Computed values

formula & symmetry & functional & remark & calculated band gap Eg [eV] & expt. \\
\hline
trigonal TlSrPuBr6 & P-31c & r2SCAN+rVV10 & - & 1.1 & - \\
trigonal TlBiVI6 & P312 & DFT-HSE06 & - & 2.8 & - \\
hexagonal RaOsO3 & P63/mmc & DFT-r2SCAN & - & 0.0 & - \\
rhombohedral Zr3Co7Cu2 & R-3m & DFT-r2SCAN & - & 0.0 & - \\
triclinic C30H34N8O8 & P-1 & DFT-HSE06 & - & 3.5 & - \\
monoclinic CaBi3O(PO4)3 & P21/m & DFT-HSE06 & - & 3.2 & - \\
monoclinic Li4NiRuO6 & C2 & DFT-HSE06 & - & 2.4 & - \\
tetragonal Sc2NiPdC & P4/mmm & DFT-r2SCAN & - & 0.0 & - \\
CaMgSn & P4/nmm & DFT-r2SCAN & - & 0.1 & - \\
rhombohedral Ga3Sn(BO3)4 & R32 & DFT-HSE06 & - & 0.9 & - \\
orthorhombic Sc3CoSi2 & Pnma & DFT-HSE06 & - & 0.0 & - \\
half-Heusler ScPtBi & - & DFT-r2SCAN & - & 0.0 & - \\
rhombohedral BaNi2(AsO4)2 & R-3 & DFT-HSE06 & - & 4.9 & - \\
orthorhombic Ba6Bi3O & Cmc21 & DFT-HSE06 & - & 0.0 & - \\
orthorhombic RbMg2Cl5 & Cmcm & DFT-HSE06 & - & 6.1 & - \\
hexagonal LiEu4(CN2)3I3 & P63/mmc & DFT-HSE06 & - & 2.2 & - \\
tetragonal YUAsO & P4/nmm & DFT-HSE06 & - & 0.0 & - \\
Cs3LaBi2O6 & P-3m1 & r2SCAN+rVV10 & - & 3.3 & - \\
triclinic Hg7InS6Cl5 & P-1 & DFT-HSE06 & - & 2.5 & Hg7InS6Cl5 (triclinic): band gap = 2.54 eV \\
monoclinic Fe3Co2Ir4 & C2/m & DFT-r2SCAN & - & 0.0 & - \\
rhombohedral K4Sm3NpS8 & R-3m & DFT-HSE06 & 4f levels left out & 1.8 & - \\
RbNdSnBr6 & P312 & DFT-HSE06 & 4f levels left out & 4.1 & - \\
La2Co3Ni & R-3m & DFT-r2SCAN & - & 0.0 & - \\
orthorhombic Bi6O7Cl3F & Pnma & DFT-r2SCAN & - & 3.3 & - \\